Calculated properties

[DFT-LDA] HgZn5Te6 (P3m1) (remark: doubtful: it includes the strain energy of another functional's geometry): energy of formation = -0.18 eV/atom